compound & space group & system & method & remark & result \\
\hline
sapphire (Al₂O₃) & - & La-vacancy pair (La_Al–V_O), in its lowest form at each charge & DD-r²SCAN & not checked against measurements & lowest principal elastic dipole moment at charge +2 and EF = Ev (positive sign: defect expands the lattice) 13.9 eV; intermediate principal value of the force dipole tensor (elastic dipole, positive for dilation of the crystal) in the +2 charge state, EF at the valence band top 19.5 eV; maximum eigenvalue of the elastic dipole tensor Pij for q = +2 and EF = E_VBM (positive = expansive) 43.9 eV \\
Si(100)-(2×1), with one H on each dimer atom, after adding 5.1 HCl per nm² & - & one impact of a neutral 25 eV Ar atom, incident along the normal, aimed at a point 0.1 Å from the highest Si atom, on a line that passes 1.65 Å from Cl 1.1 Å above the top and 0.10 Å from Si at the top, slab at 0 K & r²SCAN molecular dynamics & one trajectory, not a mean & max. Ar depth relative to the highest host atom (positive below, negative above) -1.34 Å; nearest approach of the impinging particle to any chlorine atom 2.05 Å; nearest approach of the impinging particle to any silicon atom 1.62 Å; maximum recoil energy of any Si target atom 4.26 eV; maximum recoil energy of any H target atom 0.57 eV; maximum recoil energy of any Cl target atom 4.80 eV \\
the reaction HCOOH* → CHOH* + O* on Ir(111) precovered with 1.2 (EtCp) per nm² & - & 1.61 nm² cell & rev-vdW-DF2 & not checked against measurements & reaction energy with each species adsorbed separately 0.19 eV \\
formation of OOH* and H* from H₂O₂* on the Mo(110) slab with EtCp preadsorbed at a surface density of 2.3 nm⁻² & - & 1.75 nm² cell & harmonic transition-state theory on RPBE//rev-vdW-DF2 & an adsorbed state may be short-lived; only an estimate, as no saddle converged; may be too fast, as any rise to the separated fragments isn't counted & log10 kf(200 °C) in s⁻¹ 11.1; log10 kf(300 °C) in s⁻¹ 11.4; log10 kf(400 °C) in s⁻¹ 11.6 \\
zinc-blende SiC & - & Ru incorporated on the Si sublattice, 3C polytype, charge +1, spin 1/2, about D2d symmetry, nucleus: C with 3 Si at 1.90 to 1.92 Å and 1 Ru at 1.96 Å, 1.96 Å from the atom with the most spin, mean of 4 alike & HSE06 & - & ¹³C Fermi contact term a -10.8 MHz; dipolar ¹³C hyperfine coupling constant T (A∥ = a_iso + 2T) 3.91 MHz; net unpaired spin inside the atomic Voronoi polyhedron 0.019 electrons; integrated s spin density inside the atomic PAW sphere -0.001 electrons; spin-up minus spin-down p occupation in the atom's PAW sphere 0.005 electrons \\
monoclinic HfO2 & P21/c & F on O's site next to S on O's site, charge 0, spin 1/2, on the O site with 3 Hf at a mean 2.08 Å and the O site with 3 Hf at a mean 2.08 Å, about C1 symmetry, nucleus: F with 3 Hf at 2.14 to 2.30 Å, part of the defect, 2.3 Å from the atom with the most spin & r²SCAN on HSE06 geometries & this charge is never the stable one & net unpaired spin inside the atomic Voronoi polyhedron 0.043 electrons \\
(001)-oriented polar orthorhombic Hf₀.₅Zr₀.₅O₂ (space group Pca2_1) between short-circuited carbon-terminated TiC(111) electrodes & - & 8 cation planes thick, ordered alloy, rock-salt TiC strained to fit the film, single domain, polarization counted from cubic fluorite & TASK on r²SCAN+rVV10 geometries & the same calculation in r2SCAN+rVV10 missed its lab check; an electrode reconstructed; an interface reacted; includes any change in the interface's bonding & ΔΦB for electrons (P away from electrode − P toward electrode) -0.50 eV \\
a-In–Ga–Zn–O with cation ratio In:Ga:Zn = 1:3:6 & - & Zn atom (bonded to 4 O; 3.98 Å from the defect) at an O vacancy (charge 0; the missing O was bonded to 1 Ga and 3 Zn; nearest metals Ga at 1.4 Å, Zn at 1.7 Å, Zn at 1.8 Å, Zn at 2.5 Å and Zn at 3.5 Å) & r2SCAN & not checked against measurements; a learned potential made the glass; with the core hole its sign may differ & initial-state ΔBE(Zn 1s) vs. the Zn mean in the defect-free film 0.00 eV; initial-state ΔBE(Zn 1s) vs. the same atom without the defect -0.01 eV \\
amorphous In-Zn oxide (In:Zn = 5:1) & - & O atom (of a hydroxyl; neighbours In at 2.23 Å (which has 5 O), In at 2.23 Å (5 O), In at 2.27 Å (6 O); H at 0.988 Å; 0.99 Å from the defect) at interstitial H (charge +1; as a hydroxyl; nearest metals In at 2.6 Å, In at 2.8 Å, In at 2.9 Å, In at 2.9 Å and In at 3.1 Å) & r²SCAN with half a core hole & such values missed their lab check; a learned potential made the glass & O K-edge XAS onset shift vs. the same atom in the defect-free structure 2.44 eV; E_centroid(with defect) − E_centroid(without defect) for the same atom's O K-edge absorption 1.57 eV \\
polar o-HfO₂ with 6.25% of the cations replaced by Lu and 1.56% of the O sites left vacant as compensation & - & (001) film at 0% biaxial strain, one quasi-random Hf30Lu2O63 cell, uniform polarization reversal with oxygen crossing the cation planes, through Pbcm & PBEsol & the same calculation in r2SCAN+rVV10 missed its lab check; real films switch at far lower fields & homogeneous-switching coercive field from the path's steepest slope, forward 19.2 MV/cm; intrinsic coercive field for backward switching, from the steepest slope of the energy path 18.8 MV/cm \\
an adlayer of NH3 on Al-terminated Ni2Al3(10-11) & - & 1.21 nm² cell & harmonic free energies on RPBE//rev-vdW-DF2 & not checked against measurements; rough, and ignores reactions & equilibrium coverage at 200 °C and 10 Pa NH₃ 0.0 per nm²; equilibrium coverage at 300 °C and 10 Pa NH₃ 0.0 per nm²; equilibrium coverage at 400 °C and 10 Pa NH₃ 0.0 per nm² \\
PtAl₂ & Fm3̄m & In incorporated on the Pt sublattice & r2SCAN & not checked against measurements & heat of solution of indium (references: bulk In and bulk Pt) 3.23 eV \\